Calculated properties

According to optB88-vdW//r2SCAN+rVV10, the reaction O-H* + Ta(NtBu)(NMe2)3 → O-Ta(NHtBu)(NMe2)3* (Ta(NtBu)(NMe2)3 = (tert-butylimido)tris(dimethylamido)tantalum) at a full inhibitor layer of (dimethylamino)trimethylsilane (bound by SiMe3(NMe2) + H* → SiC3H9* + C2H7N; 0.7 per nm²) on methylated a-SiO₂ representing SiOCH, with surface densities of 2.8 nm⁻² for Si-CH₃ and 1.4 nm⁻² for OH (1.45 nm² cell) (remark: not checked against measurements; one patch of a glass that a learned potential made; the slab may have a lower form) has an energy of the transition state with respect to the separated reactants of -0.32 eV, an activation energy Ea referenced to the adsorbed state of 0.97 eV, a ΔETS = ETS(with inhibitor) − ETS(without inhibitor), best site on each surface of 0.78 eV and a reaction energy to the adsorbed products, relative to the separated reactants of -1.71 eV.